Ge2Si (I-4m2, no. 119), +2% (110) biaxial strain | GLLB-SC | directionally averaged hole effective mass (harmonic mean): 0.102 mₑ
Lu2CrFeO6 (P21/c) | PBE+U | a: 5.217 angstrom | cell parameter along the b axis: 5.554 angstrom | length of lattice vector c: 9.229 angstrom | β angle of the conventional unit cell: 124.4 °